Simulation summary

Formula, Symmetry, Case, Functional, Remark, Surface formation energy [J/m²], measured
hafnium titanate (100) surface, I-4m2, film thickness 5.9 Å, PET-OMAD-S (machine-learned potential), -, 0.87, -
MgGeN2, P3m1, "(11-20) surface, 6.4 Å film", vdW-DF-C09, doubtful: it includes the strain energy of another functional's geometry, 1.46, -
PbGeSSe (100) surface, Pmn2_1, film thickness 4.0 Å, revPBE, doubtful: it includes the strain energy of another functional's geometry, 0.05, -
rock-salt ZnO, Fm-3m, "(001) surface, 10.7 Å film", PW91, doubtful: it includes the strain energy of another functional's geometry, 0.53, -
Bi2Tl (11-20) surface, P6/mmm, film thickness 14.4 Å, r2SCAN, doubtful: it includes the strain energy of another functional's geometry, 0.24, -
wurtzite gallium arsenide (10-10) surface, P6_3mc, film thickness 13.9 Å, PBEsol, -, 0.58, "GaAs (F-43m): surface energy 0.76 J/m² ((110) face, fracture surface energy)"
In2Ga3P2As3, Imm2, "(010) surface, 8.1 Å film", PET-OMat-S (machine-learned potential), -, 0.55, -
MoGeSi (110) surface, I4mm, film thickness 11.5 Å, PBEsol, -, 2.19, -
CSi2 (110) surface, Imma, film thickness 6.4 Å, PBEsol, -, 1.49, -
Mg2PCl, P3m1, "(11-20) surface, 9.9 Å film", TPSS, doubtful: it includes the strain energy of another functional's geometry, 0.62, -
GaIn2As3 (100) surface, Imm2, film thickness 6.3 Å, PBEsol, -, 0.62, -
B2 ruthenium aluminide (110) surface, -, film thickness 16.8 Å, PET-OMAD-S (machine-learned potential), -, 2.35, -
B33 NiZr (001) surface, Cmcm, film thickness 8.1 Å, PW91, -, 2.09, -
4H-Ag, P63/mmc, "(0001) surface, 4.7 Å film", PBEsol, "doubtful: the k-mesh, or the interpolation on it, may be too coarse", 1.00, Ag (Fm-3m): mean surface energy 1.14 J/m² (crystal-vapour)
delta′-NbN, P63/mmc, "(10-10) surface, 12.9 Å film", optB86b-vdW, doubtful: it includes the strain energy of another functional's geometry, 2.72, -
ZnMgO2 (11-20) surface, R3m, film thickness 8.1 Å, BLYP, doubtful: it includes the strain energy of another functional's geometry, 1.06, -
NiPdGeSi (100) surface, Pmn2_1, film thickness 6.7 Å, PBE, -, 1.25, -
Bi4S3Te3 (010) surface, Cm, film thickness 6.3 Å, MACE-MPA-0 (machine-learned potential), doubtful: the cell's symmetry or starting geometry may have kept it from a lower structure, 0.35, -
RbCsF2 (11-20) surface, R-3m, film thickness 6.3 Å, PBE, -, 0.29, -
YSc2N3 (10-10) surface, P-3m1, film thickness 8.5 Å, PET-OMAD-S (machine-learned potential), -, 3.01, -
B2 CdSm (110) surface, -, film thickness 5.4 Å, PET-OMat-S (machine-learned potential), -, 0.82, -
K2Au3, Immm, "(100) surface, 7.3 Å film", PET-OMAD-S (machine-learned potential), -, 0.46, -
Sc4O3Se2S (100) surface, C2, film thickness 8.8 Å, PBE, "doubtful: the cells may differ in a second way, such as a distortion that only some of them made, so their differences needn't come from the stated change", 0.15, -
Mo2W5 (110) surface, C2/m, film thickness 8.6 Å, MS2, doubtful: it includes the strain energy of another functional's geometry, 3.86, -
Al2NP (11-20) surface, P3m1, film thickness 6.9 Å, LDA, -, 0.56, -
GaZnAu (10-10) surface, P-62m, film thickness 12.5 Å, SevenNet-0 (machine-learned potential), -, 0.57, -
rutile germanium dioxide (001) surface, -, film thickness 7.2 Å, LDA, doubtful: it includes the strain energy of another functional's geometry, 2.68, -
zinc blende gallium nitride (110) surface, F-43m, film thickness 4.9 Å, Tersoff (force field), -, 2.15, -
ZrGa2-type Al2Ti (010) surface, -, film thickness 6.0 Å, EAM (force field), -, 1.08, -
MgSnN2, P-6m2, "(11-20) surface, 3.7 Å film", PBE, -, 0.99, -
hexagonal Laves phase Os2Y (10-10) surface, -, film thickness 13.6 Å, MACE-MPA-0 (machine-learned potential), -, 1.83, -
TlRbTe (010) surface, Pnma, film thickness 7.7 Å, BLYP+D3(BJ), doubtful: it includes the strain energy of another functional's geometry, 0.42, -